Calculations on an interstitial O₂ molecule in a-GaZnO with Ga:Zn = 2:1 with r2SCAN (remark: a learned potential made the glass; not checked against measurements, and a related check on crystals missed) yield a std. dev. over void-side sites of the effective correlation energy U of 0.37 eV.